DFT results

Crystal  System  Method  Remark  Result
amorphous In-Ga-O with In:Ga = 1:2  O atom (bonded to 1 In and 3 Ga at 1.86 to 2.39 Å), quenched sample no. 7, free of defects  LAK on r²SCAN geometries  such values missed their lab check; a learned potential made the glass  ¹⁷O NMR quadrupolar coupling parameter C_Q 3.65 MHz
amorphous Ga-Zn-O with Ga:Zn = 5:1  O atom (bonded to 3 Ga; 2.60 Å from the defect) (the lower in coupling of 2 such) at an O vacancy with one H 2.4 Å away (charge -1; as H on metal; the missing O was bonded to 2 Ga and 1 Zn; the metals nearest to the vacant site are Ga at 1.5 Å, Zn at 1.7 Å, Ga at 2.1 Å, Ga at 2.6 Å and Ga at 2.9 Å)  HSE06 on r²SCAN geometries  such values missed their lab check; a learned potential made the glass; metals trap two of the electrons  ¹⁷O NMR quadrupolar coupling parameter C_Q 6.28 MHz
amorphous In-Ga-O with In:Ga = 1:5  O atom (bonded to 3 Ga; 2.84 Å from the defect) at interstitial H (charge -1; as H on metal; nearest metals Ga at 1.5 Å, Ga at 2.7 Å, Ga at 2.9 Å, In at 3.2 Å and Ga at 3.3 Å)  LAK on r²SCAN geometries  such values missed their lab check; a learned potential made the glass; usually not the lowest form at this charge; includes a lasting rearrangement of the glass  ¹⁷O NMR quadrupolar coupling parameter C_Q 4.72 MHz
amorphous In-Zn-O with In:Zn = 1:2  O atom (bonded to 3 In and 1 Zn; 2.86 Å from the defect) at interstitial H (charge +1; as a hydroxyl; nearest metals Zn at 2.3 Å, Zn at 2.4 Å, Zn at 2.6 Å, Zn at 2.6 Å and Zn at 2.6 Å)  HSE06 on r²SCAN geometries  such values missed their lab check; a learned potential made the glass; the sign means little, as η is near 1  ¹⁷O NMR quadrupolar coupling parameter C_Q -2.45 MHz
amorphous InGaZnO_x (In/Ga/Zn molar ratio 2/3/1)  O atom (bonded to 2 In, 1 Ga and 1 Zn; 2.71 Å from the defect) at an O vacancy (charge 0; the missing O was bonded to 1 In, 1 Ga and 1 Zn; nearest metals In at 1.8 Å, Ga at 2.0 Å, Zn at 2.2 Å, In at 3.3 Å and In at 3.5 Å)  HSE06 on r²SCAN geometries  such values missed their lab check; a learned potential made the glass; includes a lasting rearrangement of the glass  ¹⁷O NMR quadrupolar coupling parameter C_Q -1.89 MHz
amorphous In-Ga-O with In:Ga = 3:1  O atom (bonded to 3 In at 2.09 to 2.12 Å), quenched sample no. 7, free of defects  r²SCAN with semicore states  such values missed their lab check; a learned potential made the glass  ¹⁷O NMR quadrupolar coupling parameter C_Q 3.21 MHz
amorphous In-Ga-O with In:Ga = 2:1  O atom (bonded to 3 In and 1 Ga; 2.67 Å from the defect) at interstitial H (charge -1; as H on metal; nearest metals In at 2.0 Å, In at 2.0 Å, Ga at 3.0 Å, Ga at 3.2 Å and In at 3.5 Å)  LAK on r²SCAN geometries  such values missed their lab check; a learned potential made the glass; usually not the lowest form at this charge; includes a lasting rearrangement of the glass  ¹⁷O NMR quadrupolar coupling parameter C_Q 3.96 MHz
amorphous Ga-Zn-O with Ga:Zn = 2:1  O atom (bonded to 3 Ga at 1.86 to 1.92 Å), quenched sample no. 5, free of defects  r²SCAN with semicore states  such values missed their lab check; a learned potential made the glass  ¹⁷O NMR quadrupolar coupling parameter C_Q 5.29 MHz
amorphous InGaZnO_x (In/Ga/Zn molar ratio 4/1/1)  O atom (bonded to 3 In and 1 Zn; 2.94 Å from the defect) at an O vacancy (charge +2; the missing O was bonded to 3 In and 2 Zn; nearest metals In at 2.3 Å, Zn at 2.5 Å, In at 2.5 Å, Zn at 2.5 Å and In at 2.6 Å)  r²SCAN  such values missed their lab check; a learned potential made the glass; includes a lasting rearrangement of the glass  ¹⁷O NMR quadrupolar coupling parameter C_Q -2.39 MHz; quadrupolar asymmetry 0.20
amorphous In-Ga-Zn oxide (In:Ga:Zn = 3:2:1)  O atom (bonded to 1 In, 1 Ga and 1 Zn at 1.84 to 2.07 Å), defect-free, quenched sample 6  LAK on r²SCAN geometries  such values missed their lab check; a learned potential made the glass  ¹⁷O NMR quadrupolar coupling parameter C_Q 3.55 MHz
amorphous In-Ga-Zn oxide (In:Ga:Zn = 1:4:1)  O atom (bonded to 2 Ga and 1 Zn; 3.07 Å from the defect) at an O vacancy (charge +2; the missing O was bonded to 1 In, 2 Ga and 1 Zn; nearest metals In at 2.4 Å, Ga at 2.5 Å, Zn at 2.7 Å, Ga at 2.8 Å and Zn at 3.2 Å)  HSE06 on r²SCAN geometries  such values missed their lab check; a learned potential made the glass; includes a lasting rearrangement of the glass  ¹⁷O NMR quadrupolar coupling parameter C_Q 4.87 MHz
amorphous Ga-Zn-O with Ga:Zn = 1:2  O atom (bonded to 1 Ga and 3 Zn; 2.91 Å from the defect) at interstitial H (charge -1; as a hydroxyl; nearest metals Zn at 2.2 Å, Zn at 2.4 Å, Zn at 2.5 Å, Zn at 2.6 Å and Zn at 2.7 Å)  r²SCAN  such values missed their lab check; a learned potential made the glass; metals trap two of the electrons, and in HSE06 such forms are almost never as stable as charge +1; includes a lasting rearrangement of the glass  ¹⁷O NMR quadrupolar coupling parameter C_Q -2.67 MHz; quadrupolar asymmetry 0.72
amorphous In-Ga-O with In:Ga = 1:1  O atom (bonded to 2 In and 2 Ga at 1.89 to 2.28 Å), quenched sample no. 8, free of defects  r²SCAN with semicore states  such values missed their lab check; a learned potential made the glass  ¹⁷O NMR quadrupolar coupling parameter C_Q -2.83 MHz
amorphous Ga-Zn-O with Ga:Zn = 1:1  O atom (bonded to 1 Ga and 2 Zn; 2.60 Å from the defect) at interstitial H (charge -1; as a hydroxyl; nearest metals Zn at 2.2 Å, Zn at 2.5 Å, Ga at 2.7 Å, Ga at 2.8 Å and Ga at 3.0 Å)  r²SCAN  such values missed their lab check; a learned potential made the glass; metals trap two of the electrons  ¹⁷O NMR quadrupolar coupling parameter C_Q 4.16 MHz; quadrupolar asymmetry 0.54
low-density a-InGaZnO4 (ρ = 5.53 g/cm³)  O atom (bonded to 2 Ga and 1 Zn; 3.26 Å from the defect) at interstitial H (charge -1; as H on metal; nearest metals Ga at 1.5 Å, Ga at 2.7 Å, Ga at 2.8 Å, Ga at 3.2 Å and Zn at 3.3 Å)  LAK on r²SCAN geometries  such values missed their lab check; a learned potential made the glass; usually not the lowest form at this charge; includes a lasting rearrangement of the glass  ¹⁷O NMR quadrupolar coupling parameter C_Q 5.59 MHz
amorphous In-Zn-O with In:Zn = 2:1  O atom (bonded to 1 In and 3 Zn at 1.89 to 2.14 Å), quenched sample no. 6, free of defects  LAK on r²SCAN geometries  such values missed their lab check; a learned potential made the glass  ¹⁷O NMR quadrupolar coupling parameter C_Q 2.01 MHz